Computed values

Within PBE, BeGa$_{2}$O$_{4}$ (No. 227) is found to have an enthalpy of formation of -2.0 eV atom⁻¹.
Within r2SCAN, Rb$_{4}$Au$_{5}$ (No. 47) is found to have an enthalpy of formation of -0.3 eV atom⁻¹.
Na$_{2}$(N$_{3}$)F (No. 15) was studied in HSE06, where its calculated minimum direct band gap equals 5.85 eV.
Within r2SCAN+U, Tl$_{3}$Fe$_{2}$Mo$_{2}$O$_{13}$ (No. 8) is found to have a maximum local magnetic moment of 3.90 Bohr magnetons, a magnetisation μ$_{0M}$ of 0.00 T and a FM stabilisation energy against the most favourable competing order of -12 meV per magnetic atom.
Within r2SCAN+U, Mn$_{2}$WF$_{7}$ (No. 12) is found to have a mass density of 4.56 g/cm^3 and an energy relative to competing phases of 43 meV/atom.
KInSn2 (C2221) was studied in HSE06, where its calculated minimum direct band gap equals 0.87 eV.
Ca$_{2}$AlNbO$_{6}$ (No. 14) was studied in HSE06, where its enthalpy of formation equals -3.1 eV atom⁻¹.
NbMnAl (No. 189) was studied in r2SCAN, where its maximum local magnetic moment equals 3.36 Bohr magnetons, its magnetisation μ$_{0M}$ equals 0.62 T, its magnitude of the spin polarisation of the Fermi-level density of states equals 53 % and its FM stabilisation energy against the most favourable competing order equals 44 meV per magnetic atom.
Within PBE, CaAlBO$_{4}$ (No. 82) is found to have a magnetic moment of 0.0 μ_B/atom.
KTaF6 (F-43m) was studied in r2SCAN+rVV10, where its mass density equals 3.92 g/cm^3, its energy relative to competing phases equals 81 meV/atom and its cohesive energy of the solid equals 5.27 eV atom⁻¹.
BaGa$_{2}$Te$_{4}$ (No. 82) was studied in G0W0@r2SCAN (with r2SCAN's spin-orbit coupling added), where its calculated direct bandgap E$_{g}$,dir (G0W0 with SOC) equals 2.49 eV and its calculated G0W0+SOC direct–fundamental gap difference equals 0.06 eV.
Mg$_{3}$BrCl$_{5}$ (No. 185) was studied in r2SCAN+rVV10, where its V/N equals 23 Å^3/atom.